Calculated properties

acetylacetone (enol) adsorbed on α-cristobalite SiO2(101) with 4.9 Si-CH3 per nm², coverage 0.61 × 10¹⁴ cm⁻², molecular state
functional: HSE06-D3//r2SCAN+rVV10
remark: not checked against measurements; at best metastable, as a reacted form is lower in r2SCAN+rVV10
E_ads (negative for stable adsorption): -0.41 eV